DFT results

Q: What does PBEsol give for rhombohedral BiTiF6 [#148] (+1.5% strain along [0001], no Poisson relaxation)?
A: The magnetization M is 0.1 μB/atom.

Q: What does PBEsol give for tetragonal Pt3PdFe4 [#99]?
A: The magnetization M is 1.6 μB/atom.

Task: estimate the PBEsol result for cubic Ba2MnNbO6 [#225] (AFM, alternating (111) planes).
Answer: magnetization M 0.0 μB/atom

Task: estimate the PBEsol result for trigonal AuNiCo6In4 [#156] (at the lattice parameters of AuAgCo6In4).
Answer: magnetization M 0.7 μB/atom

Q: What does PBEsol give for cubic MnZnGa4O8 [#216] (-2% (111) biaxial strain)?
A: The magnetization M is 0.4 μB/atom.

Q: What does PBEsol give for rhombohedral CdIrF6 [#148]?
A: The magnetization M is 0.1 μB/atom.

Q: What does r2SCAN give for cubic TiMnIrRu [#215]?
A: The magnetization M is 1.0 μB/atom.

Q: What does AM05 give for hexagonal Fe6InGaB [#174] (FM)?
A: The magnetization M is 1.5 μB/atom.